DFT results

## the reaction Si2Cl6* → 2 SiCl3* on Si-terminated NbSi2(10-12) precovered with 5.2 I per nm², 1.53 nm² cell
harmonic transition-state theory on rev-vdW-DF2 results
remark: this method missed its lab check on clean surfaces' barriers; only an estimate, as no saddle converged; may be too fast, as any rise to the separated fragments isn't counted
log10 of the rate constant of the forward reaction in s⁻¹ at 200 °C: -6.0
log10 of the rate constant of the forward reaction in s⁻¹ at 300 °C: -2.9
log10 of the rate constant of the forward reaction in s⁻¹ at 400 °C: -0.6
log₁₀ of the reaction probability per gas-surface collision at 300 °C, without blocking by the layer: -15.1

## HfO2/SiO2 on Si0.75Ge0.25(001) strained to Si, Si atom (bonded to 1 O at 1.62 Å, 1 F at 1.64 Å and 2 Si at 2.34 to 2.38 Å; bonded to the added F; 0.4 Å into the Si0.75Ge0.25 from the Si0.75Ge0.25/SiO2 interface at the channel's upper face) at an O vacancy with added 2 F (charge 0; 0.2 Å into the Si0.75Ge0.25 from the Si0.75Ge0.25/SiO2 interface at the channel's upper face) in a stack
DFT-HSE06 results
remark: one small model of the interface; the alloy is an ordered stand-in
ground-state intrinsic atomic orbital (IAO) charge on the silicon atom: 1.09 e

## TaN (tantalum(III) nitride) (P$\bar{6}$2m, hexagonal), vacancy-mediated Pt diffusion, Ta-site substitutional–vacancy pair, vacancy also on the Ta site
optB86b-vdW on r²SCAN geometries results
remark: not checked against measurements; may not be converged with the cell's size
vacancy–solute binding energy, positive for attraction: 0.03 eV

## zinc-blende-type GaN alloyed with Be and Si at cation fractions of 4.17% and 4.17%, respectively, stress-free, Ga$_{44}$Be$_2$Si$_2$N$_{48}$ SQS supercell, one configuration
DFT (LDA) results
remark: not checked against measurements
lattice parameter a: 4.423 Å

## amorphous oxide with a metal composition of In:Ga:Zn = 1:3:6, Zn atom (bonded to 4 O; 3.31 Å from the defect) at interstitial H (charge -1; as H on metal; nearest metals Zn at 1.6 Å, Zn at 1.8 Å, Ga at 2.5 Å, Zn at 3.1 Å and Zn at 3.3 Å)
LAK on r²SCAN geometries results
remark: such values missed their lab check; a learned potential made the glass; usually not the lowest form at this charge
QCC C_Q for Zn-67: 18.8 MHz

## RhCl(PF3)2* dissociation to Rh(PF3)2* + Cl* on Cl/Rh(211) with an initial coverage of 5.6 Cl atoms/nm², in-plane cell area 1.78 nm²
r²SCAN+rVV10//rev-vdW-DF2 results
remark: the same calculation in rev-vdW-DF2 missed its lab check on clean surfaces' barriers; the saddle has no imaginary mode on a rigid slab; the slab's lower magnetic state isn't used; the clean surface's value is doubtful
ΔE$_{TS}$ relative to the clean surface (gas-phase reference for both): 1.58 eV

## unpassivated GaSb(110) surface, etch step *GaBr + HBr(g) → *GaBr-Br + H (on 1 Sb), where Br is shared with Ga (HBr splitting its H-Br bond; once the site has reacted with 1 HBr), 1.58 nm² surface cell
HSE06-D3(BJ)//r²SCAN+rVV10 results
remark: its k-points omit Γ, so the gap may be too wide; the molecule first splits at other atoms; the saddle covers only a later part of the step
calculated gap between the highest occupied and lowest unoccupied levels of the thin slab at the TS, including surface states: 1.52 eV

## O at the Σ3(111)[1$\bar{1}$0] coherent twin boundary in fcc Ir, Ir-site substitution, solute areal density 5.21 nm⁻²
r²SCAN + Landauer transport results
remark: this method missed its lab check on pure metals' clean boundaries; may not be converged
solute-induced increase in specific grain boundary resistance: 0.637 fΩ m²
Sharvin-corrected specific resistance: 0.735 fΩ m²
mean electron reflection probability: 58.2 %
Landauer conductance per unit area: 0.7918 ×10¹⁵ S/m²